First-principles data

[MS0] C2 In1 S1 Zr4 [P-6m2, no. 187], neutral S_C center, supercell size: 32 atoms: near-Fermi-level density of states (DOS, window half-width ≈ 0.4 eV) = 0.272 states/eV per atom
[r2SCAN] Ti-Ru-Rh compound Ti2RuRh [Fm-3m, no. 225]: near-Fermi-level density of states (DOS, window half-width ≈ 0.4 eV) = 0.901 states/eV per atom
[HSE06] Ti2ZnN [P63/mmc], Si substituting for Zn, 25% Si: near-Fermi-level density of states (DOS, window half-width ≈ 0.4 eV) = 0.357 states/eV per atom
[PBEsol] L12 TiPd3 [Pm-3m], Co substituting for Pd, 1 in 24 (remark: doubtful): near-Fermi-level density of states (DOS, window half-width ≈ 0.4 eV) = 0.333 states/eV per atom
[HISS] ordered Ir4CuAl2.5Ga0.5 [Amm2, no. 38]: near-Fermi-level density of states (DOS, window half-width ≈ 0.4 eV) = 0.201 states/eV per atom
[LDA] Ba2CuO3 [Immm], Y substituting for Ba, 25% Y: near-Fermi-level density of states (DOS, window half-width ≈ 0.4 eV) = 0.258 states/eV per atom
[GAM] Ta5Si3N [P63/mcm], neutral Si vacancy, 36-atom cell: near-Fermi-level density of states (DOS, window half-width ≈ 0.4 eV) = 0.417 states/eV per atom
[rVV10] Ti-Ta compound Ti5Ta [P2/m, no. 10]: near-Fermi-level density of states (DOS, window half-width ≈ 0.4 eV) = 1.623 states/eV per atom